Compound; Space group; Functional; Remark; E_f [eV/atom]
orthorhombic SnMoTe₄; Cmc2₁, #36; r2SCAN+rVV10; -; -0.1
monoclinic HgNa₂SiSe₃Te; Cm, #8; DFT (PBEsol); -; -0.6
cubic Cu₃W₄YO₁₂; Im-3, #204; rMS-RPBEl; doubtful: it includes the strain energy of another functional's geometry; -1.4
Ga7NP6; R3m; vdW-DF2; doubtful: it includes the strain energy of another functional's geometry; -0.3
triclinic C₁₇Fe₅NiO₁₆; P-1, #2; rVV10; -; -0.8
orthorhombic PdAg₂Ba; Cmcm, #63; r2SCAN meta-GGA; -; -0.3
Eu2STe; P4/mmm; DFT (PBEsol); -; -1.9
cubic TaO₃; Pm-3m, #221; DFT (PBEsol); -; -2.3
tetragonal RhV₅Si₂; P-4m2, #115; PET-OMat-S (machine-learned potential); -; -0.5
MoPd2; Cmcm; r2SCAN meta-GGA; -; -0.1
triclinic PN₂Br₅; P1, #1; r2SCAN+D3(BJ); -; -0.4
In4GaAs3Sb2; Imm2; MACE-MPA-0 (machine-learned potential); -; 0.0
triclinic CdZnZr₄O; P-1, #2; HSE06 hybrid DFT; -; -0.9
ZnTa2O6; P42/mnm; TPSS; doubtful: it includes the strain energy of another functional's geometry; -2.5
Al2SiSe; R-3m; DFT (PBEsol); -; -0.2
Cu3PTe4; I-42m; DFT (PBEsol); -; 0.0
orthorhombic BiSr₂TlO₅; Immm, #71; SevenNet-l3i5 (machine-learned potential); -; -1.7
tetragonal Cu₄AuCa₂As₃; P-4m2, #115; HSE06 hybrid DFT; doubtful: it includes the strain energy of another functional's geometry; -0.6
trigonal HfSnTi₂S₈; P3m1, #156; DFT-LDA; doubtful: it includes the strain energy of another functional's geometry; -1.2
orthorhombic FeCr₂; Cmcm, #63; AM05; doubtful: it includes the strain energy of another functional's geometry; 0.1
tetragonal ZnAg₄La₅; P4/mmm, #123; r2SCAN meta-GGA; -; -0.3
orthorhombic Hg₂ZnPb₃Te₆; Cmmm, #65; MACE-MPA-0 (machine-learned potential); -; -0.2
trigonal Hf₂ZrSe₆; P-31m, #162; rev-vdW-DF2; -; -1.4
tetragonal Ni₄Y₂MgSi₃; P-4m2, #115; r2SCAN meta-GGA; -; -0.7
wurtz-stannite HgCu₂SiSe₄; -; PET-OMAD-S (machine-learned potential); -; -0.3
Sc2SbTe; R-3m; r2SCAN meta-GGA; -; -1.2
monoclinic Ga₄RbCs₃H₄; Pm, #6; r2SCAN meta-GGA; -; -0.2
La3Al15Zr5O37; Cc; DFT (PBEsol); doubtful: the cell isn't fully relaxed; -3.1
Ga5Al3PSb7; Pmm2; AM05; doubtful: it includes the strain energy of another functional's geometry; -0.1
InTe2; Cmcm; MS-B86bl; doubtful: it includes the strain energy of another functional's geometry; -0.2
tetragonal ZnCu₂Re; P4/mmm, #123; HSE06 hybrid DFT; doubtful: it includes the strain energy of another functional's geometry; 0.2
Ba2Mg2AsSbF2; P4mm; DFT (PBEsol); -; -2.0